Simulation summary

NaO₃Sb (space group #221) was studied in r²SCAN, where its Poisson's ratio from the Hill-averaged bulk and shear moduli equals 0.228, its speed of sound (longitudinal, polycrystalline) equals 7.961 km/s, its aggregate shear-wave velocity VS equals 4.727 km/s and its Debye temperature from elastic wave velocities equals 683.2 K.
Mo₃Te₈Zr (space group #6) (under an applied pressure of 0.5 GPa) was studied in rVV10, where its unit-cell edge length a equals 6.635 Å, its cell length b equals 3.573 Å, its unit-cell parameter c equals 13.66 Å, its crystal density equals 7.195 g/cm^3, its nearest-neighbor distance averaged over all atoms equals 2.800 Å and its shortest Mo–neighbor distance in the first coordination shell equals 2.739 Å.
Measurements on unstrained CdSe (hexagonal, P63mc) find a band gap of 1.74 eV. wurtzite CdSe (-1.6% biaxial strain parallel to (0001)) was studied in HSE06@PBE, where its calculated energy band gap equals 1.42 eV.
Within SevenNet-0 (machine-learned potential), a sheet of NiNbSe4 (remark: doubtful: it relaxed to a cell whose proportions differ from the given one's by over 8%) is found to have a heat of formation of -0.52 eV/atom.
B₇CCrV (space group #6) (+0.75% biaxial strain parallel to (001)) was studied in MACE-MPA-0 (machine-learned potential), where its volume per atom equals 7.6 A^3/atom.
Within r²SCAN, CuBiO2 (space group Immm) (-2.25% biaxial strain in the (010) plane, other dimensions held) is found to have a hole eff. mass (directional harmonic avg.) of 1.324 m_0, a strain energy Es of 12.23 meV per atom and a mean in-plane stress σ∥ (positive = tensile) of -5.165 GPa.
As₃Ga₂PSb₂ (space group #160) was studied in PBEsol, where its heat of formation equals 0.05 eV/atom.
Mo₂TaW (space group #10) (+2% biaxial strain parallel to (001)) was studied in PBE, where its D(E) averaged from about 0.2 eV below to about 0.2 eV above EF equals 0.436 states/eV per atom, its average Fermi velocity equals 6.939 10⁵ m/s and its mean in-plane stress σ∥ (positive = tensile) equals 7.769 GPa.
Within HSE06, MgS₃TeZn₃ (space group #156) (under uniaxial strain of +1.5% in the [11-20] direction) is found to have a calculated direct band gap of 1.300 eV.
ordered In₀.₇₅Ga₀.₂₅Sb (space group #215) was studied in PBE, where its crystal density equals 5.372 g/cm^3, its nearest-neighbor distance averaged over all atoms equals 2.779 Å, its unit-cell edge length a equals 6.531 Å and its mean distance d_avg of the 4 nearest atoms from the Sb site equals 2.829 Å.
Within CHGNet 0.3.0 (machine-learned potential), ordered Sn₀.₁Ge₀.₉ (space group #44) (under uniaxial strain of +0.75% in the [100] direction) is found to have a strain energy Es of 0.060 meV per atom and a uniaxial stress σ (positive in tension) of 0.097 GPa.
Ag₂Li₃Mg₃ (space group #38) (+1% biaxial strain parallel to (001)) was studied in PET-OMat-S (machine-learned potential), where its strain energy Es equals 0.521 meV per atom and its mean in-plane stress σ∥ (positive = tensile) equals 0.472 GPa.